According to DFT (r2SCAN), S substituting for Cu at the coincidence interface of Al-terminated θ-CuAl2(001) with N-terminated WC-type TaN(0001) (substituting on the most compressed Cu site, one solute atom per 1.08 nm², matched at 3:15 surface cells, rotated by 15°, TaN strained by 0.1% and -3.7%) (remark: not checked against measurements; an idealized interface, with no sites tried inside the TaN; the solute relaxes over 1 Å off that site) has a segregation energy from its most stable form, off the lattice sites beside an empty Cu site, in bulk CuAl2 (negative if bound) of -0.99 eV.